Simulation summary

r2SCAN meta-GGA predicts that ScCsTe2O8 (space group #164) has a ΔH_f of -1.7 eV/atom.